First-principles data

According to r2SCAN, CePu3P4 (Cmmm) has a distance between the nearest plutonium and phosphorus atoms of 2.86 Å and a distance between the nearest cerium and phosphorus atoms of 2.90 Å.